When sulphur dioxide (Ama2, #40) is calculated with r²SCANh, the calculated Eg is 5.56 eV.

When beryllium cadmium zinc sulfide (Be3CdZn3S7) (R3m, #160) is calculated with HISS, the calculated Eg is 3.46 eV.

When calcium copper arsenide (CaCuAs) (P6_3/mmc, #194) is calculated with PBEsol+D3, the calculated Eg is 0.00 eV.

We ran M08-HX on sodium tin bromide (Cmc2_1, #36) and found that its calculated Eg is 5.00 eV.

We ran optB86b-vdW on ZrHfGe2Sb2 (P4mm) (on the lattice of ZrNbGe2Sb2) and found that its calculated Eg is 0.00 eV.

We ran LDA on ordered AlI0.5Br0.5 (C2/m, #12) and found that its calculated Eg is 0.17 eV.

When lithium rhodium oxide (Li3RhO4) (Cmmm, #65) (-2% biaxial strain in the (010) plane) is calculated with HSE06, the calculated Eg is 2.07 eV.

We ran TM on the Cr-Fe compound CrFe4 (I4/mmm, #139) (remark: doubtful) and found that its calculated Eg is 0.00 eV.

When the Ni-Ag-Bi compound Ni3Ag2Bi (P-6m2, #187) (on the lattice of Ni3In2Bi) is calculated with HISS, the calculated Eg is 0.00 eV.

We ran HSE06 on ordered Sn0.125Si0.875 (I-42m, #121) and found that its calculated Eg is 1.02 eV.

We ran r2SCAN on the Ir-Tl compound Ir5Tl (Cmmm, #65) and found that its calculated Eg is 0.00 eV.

When MgCd2O3 (P-3m1) (+0.75% biaxial strain in the (0001) plane) is calculated with r2SCAN, the calculated Eg is 1.16 eV.

When ordered Cs0.5Rb0.5BiS2 (C2, #5) (+2.4% shear strain between [100] and [010]) is calculated with HSE06, the calculated Eg is 2.63 eV.

When In4B2N4AsP (Cm, #8) (on the lattice of Ga4B2N4AsP) is calculated with HSE06, the calculated Eg is 1.09 eV.

When Al2AsSb (P-4m2) (+1.2% biaxial strain in the (001) plane) is calculated with HSE06, the calculated Eg is 1.35 eV.

We ran HSE06 on Zn4SeS2Te (I-4) (-2% biaxial strain in the (100) plane) and found that its calculated Eg is 2.57 eV.